Computed values

When Ca-site Na in Ca2PdAl3 in P6_3/mmc, no. 194 (1 in 12) is calculated with r2SCAN, the electronic DOS in a window of about ±0.4 eV centered on the Fermi energy is 0.389 states/eV per atom.

We ran HSEsol on the Y2AgSe (110) surface in Cmcm, no. 63 (7.8 Å film) and found that its electronic DOS in a window of about ±0.2 eV centered on the Fermi energy is 0.605 states/eV per atom.

When a neutral Cu vacancy defect (site 2 of 2) in CaMg6Cu6 in C2/m, no. 12 (26-atom cell) is calculated with r2SCAN, the electronic DOS in a window of about ±0.4 eV centered on the Fermi energy is 0.409 states/eV per atom.

When Cr-site Mn (site 2 of 4) in Ta3WCr8 in P3m1, no. 156 (1 in 24) is calculated with r2SCAN, the electronic DOS in a window of about ±0.4 eV centered on the Fermi energy is 1.030 states/eV per atom.

We ran HSE03 on Sb-site Sn in In7As5Sb2 in C2/m, no. 12 (1 in 4) and found that its electronic DOS in a window of about ±0.4 eV centered on the Fermi energy is 0.445 states/eV per atom.

When a neutral Mg vacancy defect in Mg2AuIn in P4/mmm, no. 123 (32-atom cell) is calculated with SOGGA, the electronic DOS in a window of about ±0.4 eV centered on the Fermi energy is 0.346 states/eV per atom.

We ran PBEsol on a neutral As-on-Fe antisite in SrFeRhAs2 in I-4m2, no. 119 (25-atom cell, from the pure elements) and found that its formation energy E_f is 1.38 eV.

We ran r2SCAN+D3(BJ) on La-site Zr (8-fold site) in LaTaN2O in Pmc2_1, no. 26 (1 in 8) and found that its substitutional energy is 1.53 eV.

When Sr4Au4BiSb in P4/m, no. 83 is calculated with PET-MAD-S 1.6 (machine-learned potential), the bulk elastic modulus is 44 GPa.

When the (110) surface of Co3Pt4Cu in P4/mmm (9.5 Å film) is calculated with HSE06 (remark: doubtful: it includes the strain energy of another functional's geometry), the specific surface energy is 1.69 J/m2.

We ran LDA+U on the chalcopyrite copper gallium diselenide (110) surface (4.0 Å film) and found that its IP is 6.11 eV.

When the Ga5Ge (010) surface in Cmmm, no. 65 (6.0 Å film) is calculated with LDA (remark: doubtful), the electronic DOS in a window of about ±0.2 eV centered on the Fermi energy is 0.577 states/eV per atom.

When Zn-site Mg in Ag3Zn2Al6 in R-3m, no. 166 (1 in 8) is calculated with r2SCAN+D3(BJ)-ATM, the substitutional energy is -0.07 eV.

When a neutral Zn vacancy defect in Mn2ZnC in P6_3/mmc, no. 194 (32-atom cell) is calculated with PBEsol+DMFT, the maximum long-time d-shell magnetic moment in the paramagnetic phase is 2.150 Bohr magnetons and the maximum equal-time d-shell moment is 2.739 Bohr magnetons.

We ran PBEsol on AlInSb2 in Amm2, no. 38 (remark: doubtful: the cells may differ in a second way, such as a distortion that only some of them made, so their differences needn't come from the stated change) and found that its average nearest-neighbor distance ⟨dNN⟩ is 2.829 angstrom.

When the Ir2Ni (001) surface in Pnma, no. 62 (11.8 Å film) is calculated with HSE06, the calculated band-gap energy is 0.00 eV.

We ran rVV10 on a freestanding sheet of CdZn2Se3 in P2_1/m, no. 11 (1 layer) and found that its CBM depth below vacuum is 4.15 eV.

When the HfPdCu (110) surface in P4/mmm, no. 123 (9.5 Å film) is calculated with HSE06, the work function is 4.27 eV.

We ran r2SCAN+D3(BJ)-ATM on I substituting for Te (site 1 of 4) in HfZrTa2Te8 in P-3m1 (1 in 24) and found that its electronic DOS in a window of about ±0.4 eV centered on the Fermi energy is 0.449 states/eV per atom.

We ran PBEsol on the MnFe2PdNi2 (110) surface in P4mm, no. 99 (5.5 Å film) and found that its work function is 4.66 eV.

When the Zn2GaPN4 (100) surface in I-4, no. 82 (4.5 Å film) is calculated with PET-MAD-S 1.6 (machine-learned potential), the specific surface energy is 2.46 J/m2.

We ran r2SCAN on Nb substituting for Ta (site 5 of 5) in Ta5C2N3 in Cm (1 in 15) and found that its electronic DOS in a window of about ±0.4 eV centered on the Fermi energy is 0.450 states/eV per atom.

We ran PET-OMAD-S (machine-learned potential) on the YMoN3 (100) surface in Ama2, no. 40 (5.6 Å film) and found that its specific surface energy is 1.38 J/m2.

We ran MACE-MPA-0 (machine-learned potential) on V3Mo2Rh in P4/mmm, no. 123 (remark: without LO-TO splitting) and found that its top zone-centre optical mode is 308 cm⁻¹.

We ran HISS on N-site As (site 2 of 3) in In4N3P in Pm, no. 6 (1 in 12) and found that its calculated occupied-unoccupied gap is 0.053 eV.

When a neutral S vacancy (site 2 of 3) in Ta2W2S3Se5 in P3m1 (36-atom cell, from the pure elements) is calculated with HSE06 (remark: doubtful: it includes the strain energy of another functional's geometry), the formation energy E_f is 3.79 eV.

We ran LDA on GaAlNSb in Cc (remark: doubtful) and found that its directionally averaged hole effective mass (harmonic mean) is 1.507 m0.

We ran vdW-DF-cx on a freestanding sheet of WMoS3Se in C2/m, no. 12 (2 layers) and found that its CBM depth below vacuum is 4.44 eV.

We ran N12 on a neutral Sc vacancy in Sc4TiAs5 in I4/m (40-atom cell) and found that its electronic DOS in a window of about ±0.4 eV centered on the Fermi energy is 0.298 states/eV per atom.

When Sr2ScZrO6 in P21/c is calculated with AM05, the electronic DOS in a window of about ±0.4 eV centered on the Fermi energy is 0.872 states/eV per atom.

We ran r2SCAN on a neutral vanadium vacancy defect in scandium vanadate in P2/c, no. 13 (48-atom cell, from the pure elements) and found that its formation energy E_f is 15.78 eV.

When Ba3SrNi2H8 in Amm2 is calculated with PET-OMat-S (machine-learned potential), the bulk elastic modulus is 30 GPa.